Computed values

* HfNi4Zn (space group F-43m): r2SCAN plasma frequency 3.52 eV, rms Fermi velocity 2.88 ×10⁵ m/s, resistivity times mean free path 12.1 ×10⁻¹⁶ Ω m²
* Fe3Pt (space group Cmcm): r2SCAN plasma frequency 5.68 eV, rms Fermi velocity 5.15 ×10⁵ m/s, resistivity times mean free path 10.4 ×10⁻¹⁶ Ω m², lowest plasma frequency 5.54 eV, highest plasma frequency 5.83 eV, resistivity times mean free path along best axis 9.65 ×10⁻¹⁶ Ω m²
* Sr2Au4Ga3Sn (space group P-4m2): r2SCAN plasma frequency 4.90 eV, rms Fermi velocity 7.23 ×10⁵ m/s, resistivity times mean free path 15.5 ×10⁻¹⁶ Ω m², lowest plasma frequency 2.97 eV, highest plasma frequency 5.63 eV, resistivity times mean free path along best axis 11.5 ×10⁻¹⁶ Ω m²
* Na3Mn2CrTe6 (space group C2/m): r2SCAN+rVV10 plasma frequency 1.76 eV, rms Fermi velocity 3.09 ×10⁵ m/s, resistivity times mean free path 52.5 ×10⁻¹⁶ Ω m², lowest plasma frequency 1.29 eV, highest plasma frequency 1.99 eV, resistivity times mean free path along best axis 42.3 ×10⁻¹⁶ Ω m²
* LaSe2F (space group Imma): r2SCAN plasma frequency 4.10 eV, rms Fermi velocity 12.1 ×10⁵ m/s, resistivity times mean free path 35.7 ×10⁻¹⁶ Ω m², lowest plasma frequency 0.26 eV, highest plasma frequency 5.59 eV, resistivity times mean free path along best axis 20.5 ×10⁻¹⁶ Ω m²
* Sc2ZrRu (space group Imm2): r2SCAN plasma frequency 3.50 eV, rms Fermi velocity 3.59 ×10⁵ m/s, resistivity times mean free path 15.0 ×10⁻¹⁶ Ω m², lowest plasma frequency 3.25 eV, highest plasma frequency 3.83 eV, resistivity times mean free path along best axis 12.0 ×10⁻¹⁶ Ω m²
* LaZnC (space group C2/m): r2SCAN plasma frequency 3.56 eV, rms Fermi velocity 3.57 ×10⁵ m/s, resistivity times mean free path 16.2 ×10⁻¹⁶ Ω m², lowest plasma frequency 2.34 eV, highest plasma frequency 4.19 eV, resistivity times mean free path along best axis 12.7 ×10⁻¹⁶ Ω m²
* HfCuZn (space group Immm): r2SCAN plasma frequency 5.25 eV, rms Fermi velocity 4.84 ×10⁵ m/s, resistivity times mean free path 9.12 ×10⁻¹⁶ Ω m², lowest plasma frequency 4.11 eV, highest plasma frequency 6.87 eV, resistivity times mean free path along best axis 5.59 ×10⁻¹⁶ Ω m²
* La2Pt3SnSi4 (space group P-4m2): r2SCAN plasma frequency 4.06 eV, rms Fermi velocity 7.02 ×10⁵ m/s, resistivity times mean free path 22.3 ×10⁻¹⁶ Ω m², lowest plasma frequency 2.50 eV, highest plasma frequency 4.65 eV, resistivity times mean free path along best axis 17.3 ×10⁻¹⁶ Ω m²
* SrAg8Al4 (space group I4/mmm): r2SCAN plasma frequency 4.77 eV, rms Fermi velocity 7.46 ×10⁵ m/s, resistivity times mean free path 17.3 ×10⁻¹⁶ Ω m², lowest plasma frequency 4.49 eV, highest plasma frequency 5.29 eV, resistivity times mean free path along best axis 14.0 ×10⁻¹⁶ Ω m²
* Ca2Pd2Ge3 (space group Cmcm): r2SCAN plasma frequency 3.02 eV, rms Fermi velocity 4.78 ×10⁵ m/s, resistivity times mean free path 27.4 ×10⁻¹⁶ Ω m², lowest plasma frequency 2.07 eV, highest plasma frequency 3.88 eV, resistivity times mean free path along best axis 17.9 ×10⁻¹⁶ Ω m²
* Sc3WB7 (space group Cmcm): r2SCAN plasma frequency 1.72 eV, rms Fermi velocity 3.25 ×10⁵ m/s, resistivity times mean free path 58.6 ×10⁻¹⁶ Ω m², lowest plasma frequency 1.47 eV, highest plasma frequency 2.09 eV, resistivity times mean free path along best axis 41.9 ×10⁻¹⁶ Ω m²
* Y2MnAuC (space group P4/mmm): r2SCAN plasma frequency 3.09 eV, rms Fermi velocity 4.40 ×10⁵ m/s, resistivity times mean free path 24.1 ×10⁻¹⁶ Ω m², lowest plasma frequency 2.98 eV, highest plasma frequency 3.31 eV, resistivity times mean free path along best axis 22.0 ×10⁻¹⁶ Ω m²
* Y3Cu2Au (space group P-3m1): r2SCAN plasma frequency 4.31 eV, rms Fermi velocity 5.42 ×10⁵ m/s, resistivity times mean free path 14.8 ×10⁻¹⁶ Ω m², lowest plasma frequency 4.19 eV, highest plasma frequency 4.37 eV, resistivity times mean free path along best axis 14.5 ×10⁻¹⁶ Ω m²
* Nb4SnGeB2 (space group P-6m2): r2SCAN plasma frequency 3.76 eV, rms Fermi velocity 4.16 ×10⁵ m/s, resistivity times mean free path 16.3 ×10⁻¹⁶ Ω m², lowest plasma frequency 3.60 eV, highest plasma frequency 3.84 eV, resistivity times mean free path along best axis 14.7 ×10⁻¹⁶ Ω m²
* AgSnGeTe3 (space group P21/m): r2SCAN+rVV10 plasma frequency 3.10 eV, rms Fermi velocity 5.95 ×10⁵ m/s, resistivity times mean free path 32.5 ×10⁻¹⁶ Ω m², lowest plasma frequency 1.05 eV, highest plasma frequency 4.12 eV, resistivity times mean free path along best axis 18.8 ×10⁻¹⁶ Ω m²
* Ag4Te3Se2 (space group C2/m): r2SCAN+rVV10 plasma frequency 2.36 eV, rms Fermi velocity 4.88 ×10⁵ m/s, resistivity times mean free path 45.3 ×10⁻¹⁶ Ω m², lowest plasma frequency 1.24 eV, highest plasma frequency 2.99 eV, resistivity times mean free path along best axis 27.5 ×10⁻¹⁶ Ω m²
* Sr3Ca2Al5Sn (space group P-6m2): r2SCAN plasma frequency 2.66 eV, rms Fermi velocity 4.53 ×10⁵ m/s, resistivity times mean free path 33.4 ×10⁻¹⁶ Ω m², lowest plasma frequency 2.60 eV, highest plasma frequency 2.77 eV, resistivity times mean free path along best axis 33.2 ×10⁻¹⁶ Ω m²
* LiMn3S6 (space group C2/m): r2SCAN plasma frequency 0.25 eV, rms Fermi velocity 1.42 ×10⁵ m/s, lowest plasma frequency 0.22 eV, highest plasma frequency 0.30 eV, resistivity times mean free path along best axis 877 ×10⁻¹⁶ Ω m², spin polarisation of current 100 %
* Ti2Ga (space group P63/mmc): r2SCAN plasma frequency 2.36 eV, rms Fermi velocity 2.22 ×10⁵ m/s, resistivity times mean free path 21.7 ×10⁻¹⁶ Ω m², lowest plasma frequency 1.77 eV, highest plasma frequency 3.22 eV, resistivity times mean free path along best axis 12.6 ×10⁻¹⁶ Ω m²
* Sc2IrPt (space group Fm-3m): r2SCAN plasma frequency 6.59 eV, rms Fermi velocity 7.49 ×10⁵ m/s, resistivity times mean free path 8.94 ×10⁻¹⁶ Ω m²
* La2CeN3 (space group C2/c): r2SCAN plasma frequency 1.78 eV, rms Fermi velocity 1.94 ×10⁵ m/s, resistivity times mean free path 39.3 ×10⁻¹⁶ Ω m², lowest plasma frequency 1.45 eV, highest plasma frequency 2.14 eV, resistivity times mean free path along best axis 26.0 ×10⁻¹⁶ Ω m²
* BaNi2Rh (space group R-3m): r2SCAN plasma frequency 2.60 eV, rms Fermi velocity 1.79 ×10⁵ m/s, resistivity times mean free path 23.3 ×10⁻¹⁶ Ω m², lowest plasma frequency 0.51 eV, highest plasma frequency 3.17 eV, resistivity times mean free path along best axis 15.7 ×10⁻¹⁶ Ω m²
* V5Mn3 (space group P4/mmm): r2SCAN plasma frequency 4.28 eV, rms Fermi velocity 4.25 ×10⁵ m/s, resistivity times mean free path 12.2 ×10⁻¹⁶ Ω m², lowest plasma frequency 3.04 eV, highest plasma frequency 4.78 eV, resistivity times mean free path along best axis 9.67 ×10⁻¹⁶ Ω m²